First-principles data

VPt₈ [I4/mmm] by DFT-r2SCAN → volumetric mass density 19.85 g cm⁻³, decomposition energy ΔEd (compound minus competing phases) -31 meV/atom, cohesive energy Ec 5.86 eV/atom, DOS(EF) 1.05 per eV per atom